crystalline Ag3Ni on amorphous ZrO2 with 2 O/nm² between them by r2SCAN (remark: a learned potential made the glass; this method failed its lab check) → EWF 5.031 eV
Nb3La on amorphous ZrO2 by r2SCAN (remark: a learned potential made the glass; this method failed a lab check: effective work function on HfO₂) → EWF 3.577 eV
largely disordered Hf3Os on an a-HfO2 substrate, with 2 interfacial O atoms per nm² by r2SCAN (remark: a learned potential made the glass; this method failed its lab check) → EWF 3.550 eV
Hf3Pt on an a-SiO2 substrate by r2SCAN (remark: a learned potential made the glass) → EWF 3.698 eV, Φ_m of the separated electrode 3.529 eV, W_sep (unrelaxed) 2.971 J/m^2
AlSb on an a-ZrO2 substrate by r2SCAN (remark: a learned potential made the glass; this method failed a lab check: effective work function on HfO₂) → EWF 3.704 eV
crystalline Ti3Mg on amorphous HfO2 with 2 O/nm² between them by r2SCAN (remark: a learned potential made the glass; this method failed its lab check) → EWF 3.545 eV
largely disordered ZnZr on amorphous Al2O3 with 4.5 O/nm² between them by r2SCAN (remark: a learned potential made the glass; this method failed its lab check) → EWF 3.803 eV
Ni3Be on an a-HfSiO4 substrate by r2SCAN (remark: a learned potential made the glass; this method failed a lab check: effective work function on HfO₂) → EWF 4.488 eV
CaMn on amorphous ZrO2 by r2SCAN (remark: a learned potential made the glass; this method failed a lab check: effective work function on HfO₂) → EWF 3.520 eV
crystalline Nb3Ca on an a-Al2O3 substrate, with 7 interfacial O atoms per nm² by r2SCAN (remark: a learned potential made the glass; this method failed its lab check) → EWF 3.385 eV
crystalline ScTiN2 on an a-HfO2 substrate, with 2 interfacial O atoms per nm² by r2SCAN (remark: a learned potential made the glass; this method failed its lab check) → EWF 4.332 eV
crystalline CrW on an a-Al2O3 substrate by r2SCAN (remark: a learned potential made the glass; this method failed its lab check) → EWF 4.077 eV
crystalline Be3Ni on an a-HfSiO4 substrate, with 4.5 interfacial O atoms per nm² by r2SCAN (remark: a learned potential made the glass; this method failed its lab check) → EWF 3.843 eV
crystalline NbZrC2 on an a-Al2O3 substrate, with 4.5 interfacial O atoms per nm² by r2SCAN (remark: a learned potential made the glass; this method failed its lab check) → EWF 3.768 eV
crystalline Nb on amorphous Al2O3 with 4.5 O/nm² between them by r2SCAN (remark: a learned potential made the glass; this method failed its lab check) → EWF 3.964 eV
CdSr on an a-Al2O3 substrate by r2SCAN (remark: a learned potential made the glass; this method failed a lab check: effective work function on HfO₂) → EWF 3.261 eV
crystalline Cr3Hf on amorphous ZrO2 with 7 O/nm² between them by r2SCAN (remark: a learned potential made the glass; this method failed its lab check) → EWF 3.543 eV
largely disordered Ca3Tc on an a-HfO2 substrate, with 2 interfacial O atoms per nm² by r2SCAN (remark: a learned potential made the glass; this method failed its lab check) → EWF 3.314 eV
crystalline Tc3Nb on an a-ZrO2 substrate by r2SCAN (remark: a learned potential made the glass; this method failed its lab check) → EWF 3.988 eV
CoCr on an a-ZrO2 substrate by r2SCAN (remark: a learned potential made the glass; this method failed a lab check: effective work function on HfO₂) → EWF 4.197 eV
crystalline Os on an a-Al2O3 substrate, with 4.5 interfacial O atoms per nm² by r2SCAN (remark: a learned potential made the glass; this method failed its lab check) → EWF 5.537 eV
largely disordered Pb on an a-Al2O3 substrate, with 7 interfacial O atoms per nm² by r2SCAN (remark: a learned potential made the glass; this method failed its lab check) → EWF 4.975 eV
crystalline Hf3WN4 on amorphous ZrO2 with 7 O/nm² between them by r2SCAN (remark: a learned potential made the glass; this method failed its lab check) → EWF 4.102 eV
HfIr on an a-HfO2 substrate by r2SCAN (remark: a learned potential made the glass; this method failed a lab check: effective work function on HfO₂) → EWF 3.795 eV
crystalline Ta3Ag on amorphous ZrO2 by r2SCAN (remark: a learned potential made the glass; this method failed its lab check) → EWF 3.613 eV
crystalline W3AlC4 on an a-HfO2 substrate, with 4.5 interfacial O atoms per nm² by r2SCAN (remark: a learned potential made the glass; this method failed its lab check) → EWF 4.185 eV
Tc3Ni on an a-Al2O3 substrate by r2SCAN (remark: a learned potential made the glass; this method failed a lab check: effective work function on HfO₂) → EWF 4.316 eV
crystalline W3ZrC4 on an a-Al2O3 substrate, with 4.5 interfacial O atoms per nm² by r2SCAN (remark: a learned potential made the glass; this method failed its lab check) → EWF 4.375 eV
crystalline TaAlN2 on an a-Al2O3 substrate, with 2 interfacial O atoms per nm² by r2SCAN (remark: a learned potential made the glass; this method failed its lab check) → EWF 4.241 eV
Zr3Ti on an a-Al2O3 substrate by r2SCAN (remark: a learned potential made the glass; this method failed a lab check: effective work function on HfO₂) → EWF 3.692 eV
crystalline Ta3Ir on an a-HfSiO4 substrate, with 7 interfacial O atoms per nm² by r2SCAN (remark: a learned potential made the glass; this method failed its lab check) → EWF 4.592 eV
Co3Nb on an a-Al2O3 substrate by r2SCAN (remark: a learned potential made the glass; this method failed a lab check: effective work function on HfO₂) → EWF 4.370 eV